* indium gallium zinc oxide (InGaZnO$_{4}$) (P2/m, No. 10), defect pair of silicon at the gallium position and zinc on the gallium site, ordered cations, spin moment of 1 μB in the +1 charge state and 0 μB in the 0 charge state: HISS (remark: this method missed its lab check) E(1+/0) - E$_{VBM}$ 0.84 eV, E$_{CBM}$ - E(1+/0) 3.20 eV
* α-Al$_{2}$O$_{3}$ (R$\bar{3}$c, No. 167), defect pair of magnesium at the aluminum position and nitrogen at the oxygen position, charge 0, spin 1, about C1 symmetry, nucleus: Al with 5 O at 1.83 to 1.96 Å and 1 N at 1.93 Å, 1.93 Å from the atom with the most spin: PBEsol on HSE06 geometries (remark: the isotropic part lacks core polarization) ²⁷Al isotropic hyperfine coupling constant -16.0 MHz, ²⁷Al anisotropic hyperfine constant b (A∥ = a + 2b) 1.78 MHz
* added carbon atom in amorphous Ti$_{35}$Si$_{22}$N$_{43}$, mean of the values at each cell's most stable position: r2SCAN meta-GGA (remark: a most stable site has a host atom moved to another place, and a lower one may have been missed; a learned potential made the glass) nearest-neighbour distance of C 1.92 Å, CN(C) 5
* amorphous In-Ga-Zn oxide (In:Ga:Zn = 2:1:2), O atom (of a hydroxyl; neighbours Zn at 1.99 Å (which has 4 O), Ga at 2.05 Å (6 O), Zn at 2.08 Å (5 O); H at 0.969 Å; 0.97 Å from the defect) at interstitial H (charge +1; as a hydroxyl; nearest metals Zn at 2.3 Å, Ga at 2.5 Å, Zn at 2.5 Å, In at 2.7 Å and Ga at 2.9 Å): HSE06 ΔSCF on r2SCAN geometries (remark: a learned potential made the glass; without the cell's charged background, about 0.2 eV higher per unit of positive charge) oxygen 1s core-level binding energy minus its mean value in the film without defects 1.37 eV
* amorphous In-Ga-Zn oxide (In:Ga:Zn = 2:1:1), O atom (bonded to 3 In and 1 Zn; 3.45 Å from the defect) at an O vacancy (charge 0; the missing O was bonded to 3 In and 1 Zn; nearest metals Zn at 1.5 Å, In at 2.1 Å, In at 2.1 Å, In at 2.6 Å and In at 3.5 Å): r2SCAN meta-GGA (remark: not checked against measurements; a learned potential made the glass; it may ionize in a larger cell; with the core hole its sign may differ) initial-state chemical shift of the O 1s binding energy from its mean in the defect-free film 0.12 eV, initial-state oxygen 1s core-electron binding energy minus that of the same atom without the defect 0.01 eV
* reaction Co(tmeda)Cl2* → Co(tmeda)Cl* + Cl* on Co/Si-terminated CoSi(100) precovered with 3.8 I per nm², 1.56 nm² cell, tmeda: tetramethylethylenediamine: RPBE//rev-vdW-DF2 (remark: the search may have missed a lower arrangement of the layer; any barrier to entering the layer is left out) transition-state level on the energy profile, with the gas-phase reactant as zero 0.55 eV
* ZrSi2 (Cmcm), free-standing 0.42 nm diameter [100] nanowire, 3 atoms per repeat, as ZrSi2, in a competing spin state with moments of up to 0.43 μB that sum to 0.45 μB: PBEsol on rescaled r2SCAN geometries (remark: not checked against measurements; another spin state competes) ballistic conductance per unit cross-sectional area along the wire at room temperature 1.22 ×10¹⁵ S/m²
* bilayer of HfSSe (S-Hf-Se from the bottom) sliding from AbC AcB to AbC BaC stacking, stacking notation starts at the bottom, capitals mark anions: optB86b-vdW (remark: not checked against measurements) in-plane lattice parameter a constrained to the monolayer value 3.669 Å, change in the electrostatic potential step (top vacuum minus bottom vacuum) -107.3 mV, reversible 2D polarisation P$_{⊥}$ (half the absolute change in perpendicular dipole moment per unit area) 0.475 pC/m